DFT results

Ti on Mo's site beside O on S's site in free-standing monolayer 2H-MoS2 | HSE06 hybrid DFT (remark: such sites, shapes and spins missed their lab check) | shortest O–Ti bond length, charge state -1 1.95 Å | q_Bader(O), charge state -1 -1.13 e | total magnetic moment (spin only) in charge state -2 0.0 Bohr magnetons | shortest Ti–O bond length, charge state -2 2.00 Å | q_Bader(Ti), charge state -2 1.78 e | shortest O–Ti bond length, charge state -2 2.00 Å